{"compound": "a-Ga-Zn-O (cation ratio Ga:Zn = 2:1)", "system": "O atom (bonded to 3 Ga at 1.83 to 2.03 Å), pristine, quenched model 7", "method": "r2SCAN with semicore states", "remark": "such values missed their lab check; a learned potential made the glass", "¹⁷O quadrupole coupling constant (C_Q) [MHz]": 5.88}
{"compound": "amorphous In-Ga-Zn oxide (In:Ga:Zn = 3:2:1)", "system": "O atom (bonded to 2 In and 1 Ga at 1.82 to 2.33 Å), defect-free, quenched sample 5", "method": "r2SCAN with semicore states", "remark": "such values missed their lab check; a learned potential made the glass", "¹⁷O quadrupole coupling constant (C_Q) [MHz]": 5.41}
{"compound": "a-In-Zn-O (cation ratio In:Zn = 2:1)", "system": "O atom (bonded to 1 In and 2 Zn at 1.91 to 2.04 Å), pristine, quenched model 5", "method": "LAK on r2SCAN geometries", "remark": "such values missed their lab check; a learned potential made the glass", "¹⁷O quadrupole coupling constant (C_Q) [MHz]": 5.52}
{"compound": "a-Ga-Zn-O (cation ratio Ga:Zn = 1:1)", "system": "O atom (bonded to 1 Ga and 2 Zn at 1.81 to 1.94 Å), pristine, quenched model 8", "method": "r2SCAN with semicore states", "remark": "such values missed their lab check; a learned potential made the glass; the sign means little, as η is near 1", "¹⁷O quadrupole coupling constant (C_Q) [MHz]": 3.71}
{"compound": "a-In-Ga-O (cation ratio In:Ga = 2:1)", "system": "O atom (bonded to 2 In and 1 Ga at 1.85 to 2.16 Å), pristine, quenched model 3", "method": "r2SCAN with semicore states", "remark": "such values missed their lab check; a learned potential made the glass", "¹⁷O quadrupole coupling constant (C_Q) [MHz]": 5.07}
{"compound": "a-In-Ga-O (cation ratio In:Ga = 1:5)", "system": "O atom (bonded to 3 Ga at 1.87 to 2.00 Å), pristine, quenched model 3", "method": "LAK on r2SCAN geometries", "remark": "such values missed their lab check; a learned potential made the glass", "¹⁷O quadrupole coupling constant (C_Q) [MHz]": 4.90}
{"compound": "a-In-Zn-O (cation ratio In:Zn = 1:2)", "system": "O atom (bonded to 1 In and 3 Zn; 3.56 Å from the defect) at an O vacancy (charge 0; the missing O was bonded to 2 In and 2 Zn; nearest metals In at 1.7 Å, Zn at 2.1 Å, Zn at 2.4 Å, In at 2.6 Å and Zn at 3.2 Å)", "method": "HSE06 on r2SCAN geometries", "remark": "such values missed their lab check; a learned potential made the glass; it may ionize in a larger cell", "¹⁷O quadrupole coupling constant (C_Q) [MHz]": -2.26}